{"formula": "RhPt3", "sg": "Pmmn, orthorhombic", "xc": "MACE-MPA-0 (machine-learned potential)", "V/N [Å³ per atom]": 15.5}
{"formula": "Ca2MnSbO6", "sg": "C2/m, monoclinic", "case": "+3.6% [001]/[010] shear strain", "xc": "r2SCAN+rVV10", "remark": "not the ground state", "calculated energy gap [eV]": 0.64}
{"formula": "C12H12N2Te2", "sg": "P-1", "case": "at 1 GPa", "xc": "HSE06+D3", "distance from carbon to the furthest atom in its first coordination sphere [Å]": 1.490, "relative volume change [%]": -7.995}
{"formula": "Sr2WTiO6", "sg": "C2/m, monoclinic", "case": "-2.4% [100] uniaxial strain", "xc": "DFT (PBEsol)", "cell length a [Å]": 9.689, "unit cell dimension b [Å]": 5.590, "lattice parameter c [Å]": 5.531, "calculated density [g/cm^3]": 6.950, "avg. NN distance r_NN [Å]": 2.101, "minimum distance from O to its nearest neighbors [Å]": 1.944}
{"formula": "W2MoSe6", "sg": "P-6m2", "case": "at 2 GPa", "xc": "mTASK", "directionally averaged hole effective mass (harmonic mean) [m₀]": 0.802}
{"formula": "Mg2HgCdTe4", "sg": "P3m1, trigonal", "xc": "SevenNet-0 (machine-learned potential)", "lowest zone-center optical phonon frequency (negative if imaginary) [cm^-1]": 21.60}
{"formula": "Rb2PbBr4", "sg": "C2/m, monoclinic", "xc": "PET-OMat-S (machine-learned potential)", "remark": "doubtful: it relaxed to a cell whose proportions differ from the given one's by over 8%", "E_form [eV per atom]": -1.54}
{"formula": "LaFeSnN", "sg": "P4/nmm", "case": "spins ferromagnetic", "xc": "DFT (PBEsol)", "E_form [eV per atom]": -0.60}